{"compound": "α-cristobalite SiO2(101) with a single-silanol density of 4.9 nm⁻²", "system": "band of the Si-O stretch of OH bonded to Si (mixed with the motion of the slab's own bonds; the higher in wavenumber of 2 such; 2 modes per cell) at the reacting site after the step O-SiMe3* + ZrCl4 → O-ZrCl3* + SiMe3Cl (earlier: SiMe3(NMe2) binds at O-H and loses NMe2 as HNMe2), slab model with a cell area of 1.6 nm²", "method": "r2SCAN+rVV10", "remark": "the product may have lower forms", "mean length of the stretching bonds [Å]": 1.615, "Cartesian force constant between the bond's two atoms (along the bond) [eV/Å²]": 28.8, "share of the named motion in the band [%]": 65}